V_O + N near the interface of a-HfO2 on a-InGa3Zn2O8, 1.4 Å from interface 1 on the amorphous InGa3Zn2O8 side by TASK (remark: one site in one model; the passivant doesn't stay bonded at the defect; includes a wider rearrangement of the stack; its depth differs with its charge; the same calculation in HSE06 missed its lab check) → ε(+5/+4) − E_VBM, a-InGa3Zn2O8 1.40 eV
carbon on the oxygen site near the interface of a-Al2O3 on a-InGa3Zn2O8, 1.0 Å from interface 1 on the amorphous InGa3Zn2O8 side by r²SCAN (remark: one site in one model; a metastable level in HSE06; the glass itself may hold the carrier; a nearby site is lower; a lower state of another sort isn't counted; includes a wider rearrangement of the stack; an unsure charge correction; the same calculation in HSE06 missed its lab check) → ε(+4/+3) − E_VBM, a-InGa3Zn2O8 1.64 eV